{"compound": "Li2SnTeO6", "space_group": "R3", "method": "LDA", "hole mass (harmonic mean over directions) [m_e]": 2.380}